{"compound": "trigonal Ba3Mg2Cu2Bi4", "space_group": "P-3m1", "method": "PBEsol", "remark": "without LO-TO splitting", "highest-frequency Γ mode without LO–TO splitting [cm^-1]": 231}
{"compound": "MnFeIrSn", "space_group": "Pmmm", "method": "PBEsol", "bulk modulus [GPa]": 171}